According to r2SCAN, Ca3BN3 [P63/m] (temp. 300 K) has a lattice thermal conductivity within one 100 nm grain (a) of 4.9 W/(m K), a lattice thermal conductivity within one 100 nm grain (b) of 4.9 W/(m K) and a lattice thermal conductivity within one 100 nm grain (c) of 7.0 W/(m K).
According to r2SCAN, Ag2MgO4 [I41/a] (remark: has imaginary modes; without LO-TO splitting) has a highest zone-center phonon frequency of 613 cm⁻¹.
At the r2SCAN+U level, NiMnO2F2 [P2/c] shows a formation energy of -2.0 eV per atom.
At the r2SCAN+SOC level, holes in Zr2NiRuBi2 [I-42d] (remark: The undoped crystal's own electrons and holes change the coefficient by 10 μV/K or more up to 10¹⁸ per cm³ at 600 K and up to 10¹⁹ at 900 K, and the second set's often at heavier doping and lower temperature too. Those values, of which some even have their sign reversed, hang on the gap, and on giving electrons and holes the same relaxation time. HSE06 gives these bands a gap of 0.67 eV) shows a Seebeck coefficient at 900 K (doping 1e+18 per cm³) of -22 μV/K, a Seebeck coefficient at 900 K (doping 1e+19 per cm³) of 229 μV/K, a Seebeck coefficient at 900 K (doping 1e+20 per cm³) of 343 μV/K and a Seebeck coefficient at 900 K (doping 1e+21 per cm³) of 187 μV/K.
At the r2SCAN+rVV10 level, ordered Sr0.5Ca0.5P [P-62m] shows a mean phonon frequency (Sr) of 124 cm-1, a mean phonon frequency (Ca) of 182 cm-1 and a mean phonon frequency (P) of 232 cm-1.
According to r2SCAN+U, NiGeIrO6 [P-31c] (remark: without LO-TO splitting) has a highest zone-center phonon frequency of 714 cm⁻¹.
At the r2SCAN+U level, manganese fluosilicate [R-3] (temp. 300 K) shows a lattice thermal conductivity of 3.2 W/(m K), an isotopically pure lattice thermal conductivity of 3.2 W/(m K), a lattice thermal conductivity in 100 nm grains of 2.5 W/(m K), a lattice thermal diffusivity of 1.2 mm²/s, an isochoric heat capacity of 2.64 MJ/(m³ K) and a heat capacity weighted anharmonic linewidth percent of frequency of 3.3.
According to HSE06+SOC, CB electrons in Ba2VO2F5 [P-1] (remark: The electrons are so heavy that they may hop rather than move in bands, which the calculation assumes) has a Seebeck coefficient at 600 K (doping 1e+18 per cm³) of -801 μV/K, a Seebeck coefficient at 600 K (doping 1e+19 per cm³) of -602 μV/K, a Seebeck coefficient at 600 K (doping 1e+20 per cm³) of -403 μV/K and a Seebeck coefficient at 600 K (doping 1e+21 per cm³) of -200 μV/K.
According to r2SCAN, BaGaNbO5 [C2/c] (remark: has imaginary modes) has a most imaginary phonon frequency of -35 cm-1 and a highest phonon frequency of 870 cm-1.
According to r2SCAN+U, MgFeCrO4 [P4122] has a mean phonon frequency (Mg) of 350 cm-1, a mean phonon frequency (Fe) of 270 cm-1, a mean phonon frequency (Cr) of 325 cm-1 and a mean phonon frequency (O) of 470 cm-1.
At the r2SCAN level, Gd2GeB2O8 [Pbcn] (remark: without LO-TO splitting) shows a highest zone-center phonon frequency of 1146 cm⁻¹.
At the HSE06 level, Ca4CuP3 [P63/mmc] shows an electronic permittivity of 7.63, a refractive index of 2.76, a birefringence of 0.082, a reflectance below the gap of 0.219 and an electronic polarisability of 30.7 Å³ per formula unit.
According to r2SCAN and r2SCAN+rVV10, W2MoTe6 [P-6m2] has a static dielectric constant of 15.
According to r2SCAN, gadolinium orthoniobate [C2/c] (temp. 600 K) has a cubic forces at classical thermal displacements percent of harmonic of 20, a four phonon percent of heat carrying phonons scattering of 16 and a tunnelling percent of conductivity of 23.
According to r2SCAN+SOC, holes in RuBi4I2 [I4/m] (remark: The undoped crystal's own electrons and holes change the coefficient by 10 μV/K or more up to 10¹⁹ per cm³ at 600 K and up to 10²⁰ at 900 K, and the second set's often at heavier doping and lower temperature too. Those values, of which some even have their sign reversed, hang on the gap, and on giving electrons and holes the same relaxation time. r2SCAN usually makes a gap too narrow. HSE06 gives these bands a gap of 0.83 eV) has a Seebeck coefficient at 300 K (doping 1e+18 per cm³) of 698 μV/K, a Seebeck coefficient at 300 K (doping 1e+19 per cm³) of 499 μV/K, a Seebeck coefficient at 300 K (doping 1e+20 per cm³) of 301 μV/K and a Seebeck coefficient at 300 K (doping 1e+21 per cm³) of 102 μV/K.
At the r2SCAN level, chalcopyrite copper iron disulfide (temp. 300 K) shows a lattice thermal conductivity of 12 W/(m K), an isotopically pure lattice thermal conductivity of 12 W/(m K), a lattice thermal conductivity in 100 nm grains of 4.2 W/(m K), a lattice thermal diffusivity of 5.6 mm²/s, an isochoric heat capacity of 2.07 MJ/(m³ K) and a heat capacity weighted anharmonic linewidth percent of frequency of 3.0. Experiment gives it a thermal conductivity of 8.5 W/(m K) (chalcopyrite, 298 K).